ZnCd$_3$S$_4$ in Amm2, No. 38, Ima2 atomic arrangement
functional: HSE06@PBE
calculated bandgap: 2.02 eV

Ge$_3$Sn$_3$N$_8$ in P$\bar{6}$, No. 174
functional: hybrid DFT (HSE06)
calculated bandgap: 1.83 eV

infinite-layer CaCuO$_2$
functional: DFT-PBE
cell volume per atom: 12.3 A^3/atom

CaAu$_2$Si$_2$ in I4/mmm, No. 139, constrained to the LaAu$_2$Si$_2$ lattice
functional: DFT-PBE
average DOS within approximately ±0.2 eV of the Fermi level: 0.285 states/eV per atom
orientationally averaged unscreened plasma frequency: 5.447 eV
unscreened plasma energy in the basal plane: 5.124 eV
c-axis Drude plasma frequency: 6.041 eV
directionally averaged resistivity–mean free path product: 15.38 10⁻¹⁶ Ω m²
ρ$_{0λ}$ within the basal plane: 17.24 10⁻¹⁶ Ω m²

HfZrCN in R3m, No. 160
functional: SevenNet-0 (machine-learned potential)
energy per atom referenced to form 1 in space group P2/m: -4.710 meV per atom

KLiH2O2 in C2
functional: PBE+D3(BJ)
orientationally averaged effective hole mass (harmonic average): 3.039 m_0

Mg$_2$CdZnSe$_4$ in Pm, No. 6, -1% [100] uniaxial strain
functional: revPBE
calculated bandgap: 1.67 eV

Co$_6$GeSi$_5$ in Pmm2, No. 25
functional: SevenNet-l3i5 (machine-learned potential)
isotropic shear modulus μ (Hill approximation): 61.58 GPa
polycrystalline Young's modulus (Hill): 165.2 GPa
isotropic Poisson ratio (VRH): 0.341
v$_L$ (polycrystal): 6.083 km/s
aggregate shear-wave velocity V$_S$: 2.988 km/s
Debye temperature derived from elastic moduli: 444.3 K

CuZn$_7$C$_2$ in P4/mmm, No. 123
functional: AM05
remark: doubtful: it includes the strain energy of another functional's geometry
ΔE$_f$: 0.64 eV per atom

SnO, sheet
functional: PET-OMAD-S (machine-learned potential)
remark: without LO-TO splitting
ω$_{max}$(Γ): 468 cm^-1

CrNiSe2 in P-3m1, +1.6% uniaxial strain along [1-100]
functional: HSEsol
calculated bandgap: 0.00 eV

CsAu$_3$NI in P3m1, No. 156
functional: DFT-PBEsol
cell parameter a: 5.674 Å
cell length c: 6.724 Å
calculated density: 7.658 g/cc
average nearest-neighbor distance: 2.407 Å

ScGaAl$_2$O$_6$ in R3, No. 146
functional: revPBE
remark: doubtful
orientationally averaged effective hole mass (harmonic average): 1.213 m_0

WSSe, freestanding sheet
functional: DFT-PBE
average in-plane Young's modulus of the sheet: 129.6 N/m

BiSbTe$_3$ in R3m, No. 160
functional: MACE-MPA-0+D3(BJ) (machine-learned potential)
frequency of the lowest Γ-point optical mode (negative values denote imaginary frequencies): 48.56 cm^-1

Cu2GaScSe4 in I-4
functional: DFT-PBE
calculated direct band gap: 1.148 eV